Simulation summary

compound	space group	functional	remark	result
FrKBrCl	P2/m, #10	r²SCAN	-	theoretical band gap 4.7 eV
AgNa2YCl6	R3, #146	GGA-PBEsol	-	formation enthalpy -1.8 eV atom⁻¹
Cs4TlBr5	I4, #79	HLE16	doubtful	electron effective mass 1.02 m_e
Sc3Ag2	P-3m1, #164	SCAN	-	theoretical band gap 0.0 eV